At the r2SCAN+rVV10 level, the removal of one surface atom as Al(g) on clean Al(111) surface after uptake of 4.8 O atoms/nm² (0.83 nm² surface cell) (remark: not checked against measurements; an upper bound) shows a removal energy (at the easiest site found, with any ligands taken from the surface) of 4.83 eV.
At the ωB97M-V//ωB97X-D3(BJ) level, the BiCl⁺ + Cl dissociation pathway of isolated BiCl2⁺ (remark: not checked against measurements) shows a dissociation energy at 0 K of 2.54 eV.
According to r2SCAN+rVV10, hydroxylated m-HfO2(-111) with singly coordinated and bridging OH at 2.3 and 2.3 per nm² respectively, after HF adsorption of 1.5 per nm² (1.31 nm² surface cell) has a mean Bader charge before the modification (surface O bonded to 1 H of the added atoms) of -1.25 e and a mean Bader charge after the modification (surface O bonded to 1 H of the added atoms) of -1.27 e.
According to r2SCAN, an H atom (of a hydroxyl; nearest O at 0.983 and 2.11 Å; its O has Ga at 2.00 Å (which has 4 O), Zn at 2.04 Å (4 O), Zn at 2.10 Å (4 O)) at interstitial H (charge +1; as a hydroxyl; nearest metals Ga at 2.4 Å, Zn at 2.4 Å, Zn at 2.6 Å, Zn at 2.9 Å and Zn at 3.2 Å) in InGaZnO4 quenched into the amorphous state at 270 K ps⁻¹ (remark: such values missed their lab check, which had only other elements; a learned potential made the glass) has a quadrupole coupling C_Q of ²H of 0.245 MHz and a field-gradient asymmetry η of 0.08.
At the PBE0-D3(BJ)//ωB97X-D3(BJ) level, the post-reactive complex in the gas-phase reaction of ZrF4 with HCl to give ZrClF3 and HF (singlet spin state) (remark: not checked against measurements) shows an enthalpy at 298 K relative to the separated reactants of -12.5 kJ/mol.
According to r2SCAN, N on C's site next to interstitial F in 4H-SiC (space group P63mc) (in its lowest form at each charge) (remark: the pair may not be bound; its two charges lie on unlike sites or axes; one charge would lose its carrier to a band; not checked against measurements) has a transition level above valence band (+2/0) of -0.02 eV, a pressure coefficient of the transition level's height above the valence band (+2/0) of -4 meV/GPa and a pressure coefficient of the transition level's depth below the conduction band (+2/0) of 7 meV/GPa.
According to PBEsol, the band of the symmetric stretch of H bonded to B and Si (mixed with the antisymmetric stretch of H bonded to B and Si; one mode per cell) at the reacting site after the step B2H6(g) → BH3* + BH3(g) (at the two atoms of one dimer (bare Si and bare Si)) on Si (001) (2×1 phase, H-capped elsewhere) (cell area 2.4 nm²) (remark: not checked against measurements; the product may have lower forms) has an infrared intensity (per cell, field normal to the surface) of 1.1 km/mol.
At the RPBE//r2SCAN+rVV10 level, a rearranged form of bare C54-TiSi2(001), after adsorbing 0.6 H per nm² (1.57 nm² cell) shows a work function of 4.24 eV and a change in work function from the unmodified surface of -0.06 eV.
At the CCSD(T)//ωB97X-D3(BJ) level, the gas-phase dissociative ionization e⁻ + acnac → CH3C(O)CHC(CH3)N + CH3⁺ + 2 e⁻ (parent molecule: the neutral radical of the 4-methylamino-3-penten-2-onato ligand) (remark: not checked against measurements) shows a thermochemical threshold energy at 0 K of 12.85 eV.
According to r2SCAN on r2SCAN+rVV10 geometries, an N atom (bonded to C and N, and to Mo of the surface) of intact adsorbed 1,2,4-triazole on Mo(110) with one threefold-site O atom per two top-layer Mo atoms (2×1 periodicity) (coverage 0.89 × 10¹⁴ cm⁻²) has a Bader charge of N (ground state) of -0.83 e, a Bader charge of N (with the core hole, counting its charge) of -0.85 e and an adsorbate's gain of Bader electrons with the core hole (which overstates the charge transfer) of 0.65.
At the HSE06 on r2SCAN+rVV10 geometries level, tetragonal (P42/nmc) ZrO2:Mg with Mg at a cation-site fraction of 3.12% and compensating V_O at an O-site fraction of 1.56% (coherent with the (001) plane of the polar phase at -1% biaxial strain, in its own most stable orientation, one SQS supercell (Zr31MgO63)) (remark: not checked against measurements) shows a highest filled level relative to the polar Pca21 film's (aligned at the anions) of -0.10 eV and a lowest empty level relative to the polar Pca21 film's (aligned at the anions) of 0.37 eV.
At the r2SCAN-D4//PBE0-D3(BJ) level, the gas-phase reaction Mo2O2Cl8 → 2 MoOCl4 (remark: not checked against measurements) shows a dissociation enthalpy at 298 K of 31.9 kJ/mol.
At the r2SCAN+rVV10 level, a free-standing (001) film of 6 cation layers cut from polar orthorhombic (Pca21) Hf0.5Zr0.5O2 (polar axis c, Hf and Zr in alternate planes, with 1 H2O taken up on each face and 1 × (H⁺ taken off on the positive face and H⁺ added on the negative face) per 26 Å² cell) (remark: not checked against measurements; sensitive to the arrangement of H) shows a vacuum level at the polarization's positive face minus that at its negative face of 1.08 eV.
At the r2SCAN+rVV10//rev-vdW-DF2 level, solid Al(C7H19Si2)2(C5H11Si) (C7H19Si2 has SMILES C[Si](C)(C)[CH-][Si](C)(C)C, C5H11Si has SMILES [CH-]=C[Si](C)(C)C) (crystalline molecular solid, P-1 symmetry, primitive-cell Z = 2) (remark: the same calculation in rev-vdW-DF2 missed its lab check on differences between like compounds) shows a static sublimation energy (no vibrations) of 132.8 kJ/mol and a sublimation enthalpy at 298 K (estimated as the static energy minus 2RT) of 127.9 kJ/mol.
At the transition-state theory on r2SCAN+rVV10 level, the reaction Hf(OtBu)4 → C16H35HfO4* + H* (by C-H scission; Hf(OtBu)4 = tetrakis(tert-butoxo)hafnium) at a full inhibitor layer of acetic acid (bound by AcOH → C2H3O2* + ½ H2; 6.7 per nm²), less one molecule per cell, on Cu(111) (clean surface) (1.48 nm² periodic slab, gas held at 10 Pa) (remark: not checked against measurements; the inhibitors move aside, over an unknown barrier; with estimated vibrations) shows a Arrhenius activation energy of the reaction from the adsorbed state (250 °C) of 1.72 eV, a log10 of the prefactor of the reaction from the adsorbed state in s⁻¹ (250 °C) of 11.6, a log10 of the rate constant of the reaction from the adsorbed state in s⁻¹ (250 °C) of -5.0, a log10 of the reverse rate constant in s⁻¹ (250 °C) of 7.6 and a log10 of the reaction probability per collision (250 °C) of -18.9.
According to HSE06, an O dopant on a N site complexed with a Li dopant on a Ga site (O_{N}–Li_{Ga}) in hexagonal gallium(III) nitride (ground-state configuration in each charge state) (remark: not checked against measurements) has a transition level above valence band (0/-1) of 0.74 eV, a pressure coefficient of the transition level's height above the valence band (0/-1) of -9 meV/GPa and a pressure coefficient of the transition level's depth below the conduction band (0/-1) of 47 meV/GPa.
At the ωB97X-D3(BJ) level, gaseous ZnHEt (name: ethylhydridozinc) shows a Zn-H distance (center to ligand) of 1.544 Å, a Zn-C distance (center to ligand) of 1.952 Å and a C-Zn-H angle of 180 degrees.
At the r2SCAN-D4//ωB97X-D3(BJ) level, the gas-phase dissociative ionization e⁻ + WCp2H2 → WCp2H + H⁺ + 2 e⁻ (remark: not checked against measurements) shows a thermochemical threshold energy at 0 K of 16.67 eV.
According to r2SCAN, an O atom (bonded to 3 In; to 4 In without the defect; 2.90 Å from the defect) at interstitial H (charge -1; as a hydroxyl; nearest metals In at 2.4 Å, In at 2.5 Å, In at 2.6 Å, In at 2.8 Å and In at 3.1 Å) in amorphous In2O3 (remark: not checked against measurements; a learned potential made the glass; the structure isn't a minimum in HSE06; metals trap two of the electrons, and in HSE06 such forms are almost never as stable as charge +1; includes a lasting rearrangement of the glass; without the cell's charged background, about 0.2 eV higher per unit of positive charge; with the core hole its sign may differ) has an initial-state O 1s binding-energy shift (relative to its element's mean in the defect-free film) of -0.61 eV and an initial-state O 1s binding-energy shift (relative to the same atom without the defect) of -0.73 eV.
According to HSE06, an O vacancy (charge +1; the missing O was bonded to 1 In and 2 Ga; nearest metals Ga at 1.8 Å, Ga at 1.9 Å, In at 2.3 Å, In at 3.5 Å and Ga at 3.6 Å) in a-InGaO (In:Ga = 1:1) (remark: not checked against measurements; a learned potential made the glass) has an energy relative to the mean of the two neighbouring charge states (positive if this form is never stable) of 1.18 eV.
According to r2SCAN ΔSCF, a Ti atom (bonded to 1 O at 1.85 Å and 5 N at 2.11 to 2.34 Å; 2.0 Å from the defect's centre; in the electrode's outer plane) at an O vacancy (2.0 Å into the monoclinic ZrO2(010) from the electrode's outer plane) in a stack of (010)-oriented monoclinic ZrO2 between two (001)-oriented TiN electrodes with O added at an areal density of 5.5 nm⁻² (remark: atoms' shifts narrowly missed their lab check; one small model of the interface; includes a wider rearrangement of the stack; atoms move off their sites; the defect has rebonded away from its first site) has a core-level Ti 2p binding-energy shift (relative to the same atom without the defect) of -0.01 eV.
According to PBEsol + Boltzmann transport with a constant relaxation time, La3Te4 (space group I-43d) (r2SCAN structure) (remark: the same calculation in r2SCAN missed its lab check on Hall coefficients for a constant mean free path; without dispersion, so weakly bound layers or chains may lie too far apart) has an ordinary weak-field Hall coefficient at 295 K (negative if electron-like) of -15.8 ×10⁻¹⁰ m³/C.
According to r2SCAN, a Zn atom (bonded to 4 O; 2.95 Å from the defect) at an O vacancy holding one H (charge +1; as H on metal; the missing O was bonded to 1 In, 1 Ga and 2 Zn; nearest metals Ga at 1.7 Å, Zn at 2.1 Å, Zn at 2.3 Å, In at 2.8 Å and Ga at 3.5 Å) in amorphous In-Ga-Zn oxide (In:Ga:Zn = 1:3:2) (remark: such values missed their lab check; a learned potential made the glass) has a quadrupole coupling C_Q of ⁶⁷Zn of 18.1 MHz and a field-gradient asymmetry η of 0.75.
According to PBEsol on HSE06 geometries, O on N's site next to a vacancy of Al in wurtzite AlN (space group P63mc) (charge +1, spin 3/2, about Cs symmetry, nucleus: Al with 4 N at 1.87 to 1.89 Å, 1.89 Å from the atom with the most spin) (remark: a state with opposed spins is lower; the ground state is unsure) has a quadrupole coupling eQVzz/h of ²⁷Al of 3.71 MHz and a net spin on the atom (in its Voronoi cell) of 0.002 electrons.